Crystal  Symmetry  Method  Result
triclinic Zr₃Y₄O₁₂  P1̄  r²SCAN  electron effective mass m* along a direction tilted 36° from the reciprocal axis b* 1.2 m₀; effective mass m_n* for electrons 41° away from the c axis 1.4 m₀; conduction-band effective mass at 16° from the a axis 6.1 m₀
rhombohedral MnTi₃Sn₂P₆O₂₄  R3  r2SCAN+U  ab-plane hole mass 49 m₀; hole eff. mass (c direction) 16 m₀
monoclinic Ga₃NiSc₂  Cm  r²SCAN  ε_2^inter(0.5 eV) 59; ε_2^inter(0.75 eV) 43; ε_2^inter(1 eV) 30; ε_2^inter(1.25 eV) 25; ε_2^inter(1.5 eV) 24; ε_2^inter(2 eV) 17
monoclinic PuNp₂Rb₂Te₆  C2/m  r2SCAN+rVV10  computed band gap including spin-orbit coupling 0.00 eV
CaMo(PO4)2  C2/m  r2SCAN+U  energy separation to the next valence band of the same spin 0.55 eV
monoclinic CsCN₃O₆  P2₁/c  r2SCAN shifted to the HSE06 gap  long-wavelength refractive index 1.78; electronic dielectric constant 3.16; refractive index at 589 nm 1.86; double refraction at long wavelengths 0.200; double refraction for 589 nm light 0.234; V_d 12
rhombohedral Zn₁₅Au₂La₂  R3̄m  r²SCAN  ε_2^inter(3 eV) 11; ε_2^inter(5 eV) 6.0
tetragonal CuLaOTe  P4/nmm  r²SCAN  CBM effective mass 0.48 m₀
orthorhombic ZrSc₃  Pmm2  r²SCAN  Zr-site V_zz 5.32 ×10²¹ V/m²; zirconium electric field gradient (EFG) asymmetry parameter 0.66; Zr quadrupolar coupling magnitude 22.6 MHz; max. NQR freq. (Zr) 6.33 MHz
monoclinic Er₂HoNa₃Te₆  C2/m  r2SCAN+rVV10  hole effective mass along b 0.36 m₀; hole mass along the a-axis 0.36 m₀; hole effective mass perpendicular to the ab plane 2.5 m₀
monoclinic OsGdCa₂O₆  C2/m  r²SCAN  magnitude of the spin contribution to the gadolinium magnetic moment in the presence of SOC 6.79 μ_B; magnitude of the spin contribution to the osmium magnetic moment in the presence of SOC 1.33 μ_B
Ta5Nb2W  Pbam  r²SCAN  computed VBM–CBM gap 0.00 eV